Compound	System	Theory	Remark	a_iso(⁷³Ge) [MHz]	b(⁷³Ge) (hyperfine tensor with A∥ = a + 2b) [MHz]
diamond-cubic Ge	V_Ge–Ga_Ge pair, at the measured lattice, charge -2, spin 1/2, about Cs symmetry, nucleus: Ge with 4 Ge at 2.45 to 2.51 Å, 4.47 Å from the atom with the most spin, mean of 2 alike	hybrid DFT (HSE06)	probably depends on the cell's size; sensitive to the k-mesh; the isotropic part lacks core polarization	-4.62	-0.78